DFT results

Within r2SCAN, WTiO4 in #30 is found to have an average DOS within approximately ±0.4 eV of the Fermi level of 0.636 states/eV per atom.
Within GW (G0W0 from PBE), rock-salt sodium bromide in #225 ((001) biaxial strain, ε = +3%) is found to have a calculated minimum direct band gap of 6.407 eV. In the lab, unstrained NaBr (rock-salt, Fm-3m) shows a band gap of 7.5 eV (approximate).
Ni8As6BiSb in #42 (uniaxially strained by +3% along [001]) was studied in SevenNet-l3i5 (machine-learned potential), where its strain energy per atom equals 2.849 meV per atom and its tension-positive uniaxial stress equals 1.928 GPa.
Within PW91, TiWTaC3 in #5 is found to have a calculated Eg of 0.00 eV.